fcc Ir(111) / Pd3Si-terminated Fe2P-type Pd2Si(0001) junction, listed from the bottom up, matched at 16:3 surface cells, strained by up to 1.5%, each crystal's close-packed rows turned from the last one's by 21° / r2SCAN (remark: an idealized interface) / bottom Ir net Bader charge per unit interface area -3.0 e/nm² / net Bader charge per unit area of the upper Pd2Si 3.0 e/nm²
fcc Ir(111) / 4 atomic planes of W2N (fcc metal with ordered N in half of its octahedral holes)(001) / fcc Ir(111) junction, listed from the bottom up, matched at 15:5:15 surface cells, strained by up to 2.8%, each crystal's close-packed rows turned from the last one's by 4° then 4°, the two leads aligned / r2SCAN (remark: an idealized interface; a layer is distorted or partly rebuilt) / bottom Ir net Bader charge per unit interface area -4.6 e/nm² / Q_Bader/A of the W2N 9.1 e/nm² / σ_Bader(Ir, top) -4.4 e/nm²
fcc-Ir(111)/melt-quenched-W2C/fcc-Ir(111) stack with a barrier of about 10 Å, the lowest in energy of 3 small samples, listed from the bottom up, close-packed rows parallel, the two leads aligned / r2SCAN (remark: a learned potential made the glass) / bottom Ir net Bader charge per unit interface area -3.9 e/nm² / Q_Bader/A of the W2C 8.1 e/nm² / σ_Bader(Ir, top) -4.2 e/nm²